Compound	Space group	System	Method	Remark	Substitution energy E_sub [eV]
trigonal Pb₅CdSe₃Te₃	P3m1	S_Te (site 3 of 3), 1/12 substitution	r2SCAN+SOC	doubtful: it includes the strain energy of another functional's geometry	-0.18